Calculated properties

## substitutional B at a site 1.2 Å below the Rh(110) surface, B displaced from the lattice site after relaxation
r2SCAN+rVV10 on rescaled rev-vdW-DF2 geometries results
remark: the same calculation in rev-vdW-DF2 missed its lab check on pure metals
substitution energy (B taken from gaseous BH3 minus 3/2 H2, Rh returned to solid Rh): -1.09 eV
segregation energy (from the like site 5.2 Å deep, negative if this site is favored): -1.01 eV

## B_Mo defect 1.2 Å beneath the Si-terminated hexagonal MoSi2(10-11) surface, B displaced from the lattice site after relaxation
r2SCAN+rVV10 on rescaled rev-vdW-DF2 geometries results
remark: the same calculation in rev-vdW-DF2 missed its lab check on pure metals; a host atom moved far off its site; metastable, as the impurity lies lower away from the site
substitution energy (B taken from gaseous BH3 minus 3/2 H2, Mo returned to solid Mo): 1.92 eV

## Ni_Ru in the outermost atomic layer of Ru(0001)
rev-vdW-DF2 results
remark: this method missed its lab check on pure metals
substitution energy (Ni taken from ferromagnetic solid Ni, Ru returned to solid Ru): -0.03 eV
segregation energy (from the like site 4.2 Å deep, negative if this site is favored): -0.36 eV

## Si/Ti-terminated (131) surface of C54-type TiSi2 containing one N-on-Ti point defect 0.6 Å deep, lattice parameters a < b < c, N moves off the lattice site on relaxation
BEEF-vdW on rescaled rev-vdW-DF2 geometries results
remark: the same calculation in rev-vdW-DF2 missed its lab check on pure metals; metastable, as the impurity lies lower away from the site
substitution energy (N taken from gaseous NH3 minus 3/2 H2, Ti returned to solid Ti): 2.72 eV
segregation energy (from the like site 4.6 Å deep, negative if this site is favored): -1.74 eV

## NiSi(010) slab with one Zn atom substituted at the Ni site 5.0 Å below its Ni/Si-terminated surface, indices refer to a cell with b < a < c
r2SCAN+rVV10 on rescaled rev-vdW-DF2 geometries results
remark: the same calculation in rev-vdW-DF2 missed its lab check on pure metals
substitution energy (Zn taken from solid Zn, Ni returned to ferromagnetic solid Ni): 2.13 eV

## substitutional P at a site 5.2 Å below the Mo(111) surface
r2SCAN+rVV10 on rescaled rev-vdW-DF2 geometries results
remark: the same calculation in rev-vdW-DF2 missed its lab check on pure metals
substitution energy (P taken from gaseous PH3 minus 3/2 H2, Mo returned to solid Mo): 0.25 eV